formula & system & theory & remark & ΔE relative to wurtzite [meV per formula unit] \\
\hline
layered hexagonal GaN (layers constrained to be planar) doped with 6.25% Be on the cation sublattice and charge-compensated by 2.08% vacancies on the N sublattice & stress-free, one quasi-random Ga45Be3N47 cell & r2SCAN+rVV10 & not checked against measurements & 445.9 \\